Simulation summary

* HfCrGe (space group P-62m): r²SCAN formation energy -0.48 eV atom⁻¹
* YNi6Ge4 (space group R-3m), (01-12) surface: r²SCAN vacuum work function 3.73 eV
* Pu₈P₄HCl₈ (space group R3m, no. 160): r2SCAN+rVV10 volume per atom 25.1 A^3/atom
* Tm₂OS₂ (space group P2₁/c, no. 14): r²SCAN formation energy -2.99 eV atom⁻¹
* ReDyB₄(211) slab (space group Pbam, no. 55): r²SCAN (remark: on (211), nearest to B and Re) final-state energy for CH₄ dissociation onto adjacent sites (r2SCAN) -0.43 eV
* Pb₄AuRb₃ (space group Pmmn, no. 59), temperature: 300, doping: 20: a constant relaxation time in r2SCAN with spin-orbit coupling Seebeck coefficient at 300 K and an electron concentration of 10²⁰ cm⁻³ in the constant relaxation time approximation -143 uV/K, Seebeck coefficient at 300 K and a hole concentration of 10²⁰ cm⁻³ in the constant relaxation time approximation 198 uV/K
* Ni₃Sc₄Si (space group Pmm2, no. 25): r²SCAN mass per unit volume 4.72 g/cm3, E_compound − E_competing phases 53 meV atom⁻¹, energy of cohesion 4.89 eV atom⁻¹, N(EF) 0.89 per eV per atom
* Pt₂Te (space group P6₃/mmc, no. 194), point defect Fᵢ: r²SCAN lattice volume expansion due to a single fluorine interstitial 19.7 Å³, total magnetic moment of the cell with one extra F atom relative to the pristine cell 0.00 μB
* Cu₆La₂Sr (space group P6/mmm, no. 191): r²SCAN calculated E_gap 0.00 eV
* PtRu₂Pu₅ (space group I4/mcm, no. 140): r²SCAN mass per unit volume 14.71 g/cm3, E_compound − E_competing phases -15 meV atom⁻¹, energy of cohesion 4.77 eV atom⁻¹, N(EF) 1.91 per eV per atom
* Mn₂NiN₂ (space group I4/mmm, no. 139): r²SCAN bulk modulus 178 GPa
* LaPd2Ge (space group Pnma), (100) surface, sites: 2: RPA, on RPBE's structures H adsorption energy (RPA) -0.21 eV
* CdI2-type hafnium ditelluride(0001) slab: r2SCAN+D4 specific surface energy 0.12 J m-2
* LaSc7Cr8Te8O48 (space group P-1): HSE mass per unit volume 5.38 g/cm3, E_compound − E_competing phases 33 meV atom⁻¹
* Cs4TlBi3 (space group Pmm2): r²SCAN volume per atom 52.4 A^3/atom
* Zr₄BN₃ (space group R3̄m, no. 166): r2SCAN+rVV10 mass per unit volume 6.86 g/cm3, E_compound − E_competing phases 89 meV atom⁻¹, energy of cohesion 7.24 eV atom⁻¹, N(EF) 0.25 per eV per atom
* AgHf8Zr7O32 (space group P1): r²SCAN bulk modulus 208 GPa
* Ti6CN2 (space group P42/mnm), (103) surface: r²SCAN specific surface energy 2.78 J m-2
* Ti11ReB24 (space group R-3m), (12-32) surface: r²SCAN specific surface energy 3.12 J m-2
* ZnCu₂(0001) slab (space group P3̄m1, no. 164): the study of adsorption in BEEF-vdW (on RPBE's structures) BEEF-vdW error estimate for E_ads(O) 0.28 eV, BEEF-vdW ensemble spread in ΔE_ads(OOH) 0.35 eV, standard deviation of E_ads(O) − E_ads(OOH) over the BEEF-vdW ensemble 0.21 eV
* SrMg3SiN4 (space group I41/a): TASK calculated difference between the minimum direct gap and the fundamental gap with the TASK functional 0.30 eV
* Ba2Ti6O13 (space group C2/m), neutral O vacancy: r²SCAN change in net magnetic moment per vacancy 0.10 μB
* GaCu₃Li₂ (space group R3̄m, no. 166): GGA-PBEsol calculated E_gap 0.00 eV
* Sr2IrNbO6 (space group P21/c), no spin: r²SCAN calculated E_gap 1.63 eV